Within hybrid DFT (HSE06), (Nb_WV_Se) pair in suspended monolayer 2H-WSe2 (remark: such sites, shapes and spins missed their lab check) is found to have a total magnetic moment (spin only) in charge state +1 of 0.0 Bohr magnetons, a nearest-neighbor Nb–Se distance in charge state +1 of 2.54 Å, a Bader charge on Nb (q = +1) of 1.37 e, a total magnetic moment (spin only) in charge state 0 of 1 Bohr magnetons, a nearest-neighbor Nb–Se distance in charge state 0 of 2.54 Å and a Bader charge on Nb (q = 0) of 1.38 e.

V_O with added S near the a-HfO2/a-In2O3 interface (1.0 Å deep in a-HfO2, measured from interface 1) was studied in hybrid DFT (HSE06) (remark: one site in one model), where its net spin magnetic moment in charge state +1 equals 1 Bohr magnetons, its distance from the S atom to its nearest bonded neighbor, In, in the +1 charge state equals 2.421 Å, its IAO partial charge on S (charge state +1) equals -0.22 e and its peak single-atom spin from Hirshfeld population analysis, on S, in the +1 charge state equals 0.41 Bohr magnetons.

interstitial H near the interface of nitrided SiO2 on the polar faces of 4H-SiC (3.5 Å into the amorphous SiO2 from interface 1, the Si face, (0001), of 4H-SiC against nitrided SiO2, bonded to 1 O at charge +1, bonded to 1 Si at charge -1) was studied in hybrid DFT (HSE06) (remark: one site in one model), where its net spin magnetic moment in charge state -1 equals 0.00 Bohr magnetons, its distance from the H atom to its nearest bonded neighbor, Si, in the -1 charge state equals 1.51 Å and its IAO partial charge on H (charge state -1) equals -0.25 e.

As_In near the Al2O3/In-terminated InAs(001) interface (6.8 Å into the InAs from interface 1, the upper cation-terminated (001) face of InAs against Al2O3, at a site bonded to 4 As) was studied in hybrid DFT (HSE06) (remark: one site in one model), where its net spin magnetic moment in charge state +2 equals 0.00 Bohr magnetons, its nearest-neighbour distance of the As atom (As–As), q = +2 equals 2.475 Å and its IAO partial charge on As (charge state +2) equals 0.33 e.

a Ga vacancy decorated with 3 H near the a-Al2O3/a-InGaZnO4 heterointerface (0.4 Å deep in a-InGaZnO4, measured from interface 1) was studied in hybrid DFT (HSE06) (remark: one site in one model), where its net spin magnetic moment in charge state +4 equals 2 Bohr magnetons and its peak single-atom spin from Hirshfeld population analysis, on O, in the +4 charge state equals 0.95 Bohr magnetons.

Within hybrid DFT (HSE06), N substituting for O, with H added, near the a-HfO2/a-InGaZn4O7 interface (6.7 Å deep in a-InGaZn4O7, measured from interface 1) (remark: one site in one model; the passivant doesn't stay bonded at the defect; its depth differs with its charge) is found to have a net spin magnetic moment in charge state +3 of 1 Bohr magnetons and a peak single-atom spin from Hirshfeld population analysis, on N, in the +3 charge state of 0.62 Bohr magnetons.

Within hybrid DFT (HSE06), lanthanum atom replacing platinum in a free-standing 1T-PtSe2 monolayer (remark: such sites, shapes and spins missed their lab check) is found to have a total magnetic moment (spin only) in charge state +1 of 2 Bohr magnetons, a nearest-neighbor La–Se distance in charge state +1 of 2.95 Å, a Bader charge on La (q = +1) of 1.80 e, a total magnetic moment (spin only) in charge state 0 of 1 Bohr magnetons, a nearest-neighbor La–Se distance in charge state 0 of 2.95 Å and a Bader charge on La (q = 0) of 1.83 e.

an O vacancy near the interface of Al2O3 on Al0.25Ga0.75N(0001) (4.8 Å into the amorphous Al2O3 from interface 1, the Ga face, (0001), of Al0.25Ga0.75N against Al2O3, at a site bonded to 3 Al) was studied in hybrid DFT (HSE06) (remark: one site in one model), where its net spin magnetic moment in charge state +1 equals 1 Bohr magnetons, its smallest Al-Al interatomic distance across the vacant site (charge state +1) equals 2.90 Å and its peak single-atom spin from Hirshfeld population analysis, on Al, in the +1 charge state equals 0.30 Bohr magnetons.

Within hybrid DFT (HSE06), an O vacancy with added N near the interface of amorphous Al2O3 on amorphous InGaZn4O7 (1.0 Å into the amorphous InGaZn4O7 from interface 1) (remark: one site in one model) is found to have a net spin magnetic moment in charge state +1 of 0.00 Bohr magnetons, a distance from the N atom to its nearest bonded neighbor, O, in the +1 charge state of 1.422 Å and an IAO partial charge on N (charge state +1) of -0.65 e.

Within hybrid DFT (HSE06), free-standing 2H-MoS2 monolayer with Zn at the Mo site (remark: the spin is unsure; such sites, shapes and spins missed their lab check) is found to have a total magnetic moment (spin only) in charge state 0 of 2 Bohr magnetons and a total magnetic moment (spin only) in charge state -1 of 3 Bohr magnetons.

Within hybrid DFT (HSE06), an O vacancy with added F near the interface of amorphous SiO2 on amorphous InGaZnO4 (0.7 Å into the amorphous InGaZnO4 from interface 2) (remark: one site in one model) is found to have a net spin magnetic moment in charge state +1 of 0.00 Bohr magnetons, a distance from the F atom to its nearest bonded neighbor, Si, in the +1 charge state of 1.708 Å and an IAO partial charge on F (charge state +1) of -0.52 e.

V_O with added N near the a-HfO2/a-In3GaZn2O8 interface (0.0 Å deep in a-HfO2, measured from interface 2) was studied in hybrid DFT (HSE06) (remark: one site in one model), where its net spin magnetic moment in charge state +2 equals 1 Bohr magnetons, its distance from the N atom to its nearest bonded neighbor, O, in the +2 charge state equals 1.329 Å, its IAO partial charge on N (charge state +2) equals -0.34 e and its peak single-atom spin from Hirshfeld population analysis, on N, in the +2 charge state equals 0.58 Bohr magnetons.

one Cl atom on free-standing monolayer h-BN with a divacancy (where it lands) was studied in rev-vdW-DF2 on r2SCAN+rVV10 geometries (remark: bonds of the sheet break open), where its net magnetic moment equals 1 Bohr magnetons.

Within hybrid DFT (HSE06), Hf on W's site beside a vacancy of S in free-standing monolayer 2H-WS2 (remark: the spin is unsure; such sites, shapes and spins missed their lab check) is found to have a total magnetic moment (spin only) in charge state +1 of 3 Bohr magnetons and a total magnetic moment (spin only) in charge state 0 of 2 Bohr magnetons.

Within r2SCAN+rVV10, free-standing graphene with a six-atom hole (one ring) whose 6 rim atoms are replaced by O (in a periodic sheet of 66 atoms) is found to have a net magnetic moment of 0.00 Bohr magnetons, a radius of the widest straight channel through the sheet (to the nuclei) of 2.82 Å, an out-of-plane buckling of 0.00 Å and a largest displacement of an atom as the defect relaxes of 0.04 Å.

a Si dangling bond (backed by two O and one Si) with P in place of the Si near the interface of SiO2 on Si0.75Ge0.25(110) strained to Si (1.4 Å deep in a-SiO2, measured from interface 1) was studied in hybrid DFT (HSE06) (remark: one site in one model), where its net spin magnetic moment in charge state 0 equals 0.00 Bohr magnetons, its distance from the P atom to its nearest bonded neighbor, O, in the 0 charge state equals 1.611 Å and its IAO partial charge on P (charge state 0) equals 0.93 e.